Simulation summary

Task: estimate the DFT-r2SCAN result for a neutral P-on-B antisite (next to 3 N and 1 P) in B3N2P (C222) (24-atom cell).
Answer: mean outward shift of the defect site's first shell of neighbours 0.097 Å and largest shift of a host atom 0.556 Å

Task: estimate the DFT-r2SCAN result for a Sb_Cd center (site 1 of 2) in ordered Mg0.25Cd0.75Se0.5Te0.5 (Cmm2) (on 1 of 12 sublattice sites).
Answer: lattice constant a 8.865 Å, lattice constant b 9.086 Å, lattice constant c 6.291 Å, mean distance from the doped site to its 4 nearest neighbours 2.972 Å and change in volume per atom 0.869 %

Q: What does DFT-HSE06 give for Zr2CrTi2Mn (Cmcm) (remark: doubtful: it relaxed to a cell whose proportions differ from the given one's by over 8%)?
A: The formation energy is 0.44 eV per atom.

Q: What does DFT-PBEsol give for a slab model of the (101) surface of Mg2Y3Sc (~14 Å thick ({301} of the parent tetragonal lattice))?
A: The density of states within about 0.2 eV of the Fermi level is 1.530 states/eV per atom.

Task: estimate the v2-sregTM result for the (0001) surface of Fr3As (P63/mmc) (11.3 Å film).
Answer: density of states within about 0.2 eV of the Fermi level 0.847 states/eV per atom

Q: What does AM05 give for BaAl2Se4 (Cccm)?
A: The calculated band gap is 3.40 eV.

Task: estimate the r2SCAN+D3(BJ) result for a free-standing 2D crystal of HfVSe3Te (Cm) (2-layer slab).
Answer: density of states within about 0.2 eV of the Fermi level 0.343 states/eV per atom, spin polarisation near the Fermi level 63.17 % and largest spin moment on one atom 1.627 μB

Q: What does DFT-PBEsol give for ordered Cu2SiTe1.5Se1.5 (P1)?
A: The calculated band gap is 0.19 eV.

Q: What does DFT-PBEsol give for a neutral Ti vacancy in Ti3Pd4 (R-3) (28-atom cell, Pd-rich)?
A: The formation energy is 0.31 eV.

Q: What does DFT-PBEsol give for the (010) surface of Ba2AuCu (Amm2) (6.8 Å film) (remark: doubtful)?
A: The density of states within about 0.2 eV of the Fermi level is 0.865 states/eV per atom.

Q: What does DFT-PBEsol give for a slab model of the (010) surface of CrRh2 (thickness ≈ 14 Å, indexed as {10-10} in the underlying hexagonal cell)?
A: The density of states within about 0.2 eV of the Fermi level is 1.337 states/eV per atom.

Q: What does DFT-r2SCAN give for Cs5HF4 (I4/m) (remark: doubtful)?
A: The hole mass (harmonic mean over directions) is 1.763 m_e.

Q: What does DFT-r2SCAN give for a (101)-oriented AcZnAsO surface (P4/nmm) (film 11.3 angstroms in thickness)?
A: The surface energy is 0.82 J/m².

Q: What does DFT-r2SCAN give for a neutral Zn vacancy (site 1 of 6) in MgZn6O7 (R3m) (42-atom cell, from the pure elements)?
A: The formation energy is 6.05 eV.

Q: What does PBEsol+DMFT give for PtV2Se6 (C2/m)?
A: The largest lasting moment of a d shell in the paramagnet is 0.857 μB and the largest instantaneous moment of a d shell is 1.994 μB.

Task: estimate the DFT-HSE06 result for a Hf_Sn center in stannite-type CZTSe (on 1 of 5 sublattice sites).
Answer: calculated widest gap near the Fermi level 0.985 eV and calculated gap between filled and empty levels 0.985 eV
When undoped Cu2ZnSnSe4 (kesterite, I-4) is measured, the band gap is 1.0 eV (approximate value).